Computed values

monoclinic NiP2Se6 (No. 5) was studied in r2SCAN + spin-orbit coupling (remark: The undoped crystal's own electrons and holes change the coefficient by 10 μV/K or more up to 10¹⁸ per cm³ at 300 K, up to 10²⁰ at 600 K and up to 10²¹ at 900 K, and the second set's often at heavier doping and lower temperature too. Those values, of which some even have their sign reversed, hang on the gap, and on giving electrons and holes the same relaxation time. r2SCAN usually makes a gap too narrow. HSE06 gives these bands a gap of 0.56 eV), where its σ/τ (undoped, 300 K) equals 0.061 ×10¹⁸ per Ω m s, its σ/τ (undoped, 600 K) equals 1.2 ×10¹⁸ per Ω m s and its σ/τ (undoped, 900 K) equals 3.9 ×10¹⁸ per Ω m s.
Within r2SCAN + spin-orbit coupling, rhombohedral BTe (No. 166) is found to have a σ/τ (undoped, 900 K) of 0.0014 ×10¹⁸ per Ω m s.